Computed values

Calculations on monoclinic niobium selenide (Nb₂Se₃) (space group P2₁/m) with r2SCAN yield a net magnetic moment μ of 0.0 μ_B/atom.